Q: What does HSE06+D3(BJ) give for Bi2Te3-type In2Te3 (R-3m) (remark: doubtful: it includes the strain energy of another functional's geometry)?
A: The relative energy vs. the F-43m polymorph is -32.95 meV atom⁻¹.